We ran HSE06 hybrid DFT on CaRh2O4 (Fd-3m) and found that its calculated bandgap is 3.12 eV.
When the (100) facet of intermetallic LiFe2Ru6Al3 (Immm, no. 71) is calculated with r2SCAN meta-GGA, the surface energy σ is 2.39 J m-2.
We ran HSE06 hybrid DFT on Ba3Gd2W2O12 (Pn-3m) and found that its calculated minimum direct band gap is 3.84 eV, its ρ_calc is 7.23 g/cc and its decomposition energy (negative if stable) is 54 meV/atom.
When scandium pyrosilicate (P21/c, no. 14) is calculated with r2SCAN+rVV10, the ρ_calc is 3.46 g/cc and the energy of cohesion is 6.86 eV atom⁻¹. Experimentally, Sc2Si2O7 (C2/m) has a density of 3.39 g/cm³.